formula & case & method & remark & BDE at 0 K [eV] \\
\hline
Ba–S bond in gas-phase BaS & - & B2GP-PLYP-D3(BJ)//ωB97X-D3(BJ) & not checked against measurements & 4.42 \\
the gas-phase dissociation W(OH) → W + OH & - & ωB97M-V//ωB97X-D3(BJ) & not checked against measurements; includes a large, rough spin-orbit shift; a ground state's spin is unsure & 4.66 \\
reaction CHF$_2$CF$_2$CHF$_2$(g) → CHF$_2$CF$_2$CF$_2$(g) + H(g) & parent molecule: 1,1,2,2,3,3-hexafluoropropane & B2GP-PLYP-D3(BJ)//ωB97X-D3(BJ) & not checked against measurements & 4.27 \\
gas-phase dissociation SiMe3(OAc) → SiMe2(OAc) + CH3 & - & ωB97M-V//ωB97X-D3(BJ) & not checked against measurements & 3.96 \\